Calculated properties

kesterite AZTS by r²SCAN -> electron–phonon contribution to dE_g/dT near 300 K (r2SCAN phonons, no thermal expansion) -0.09 meV/K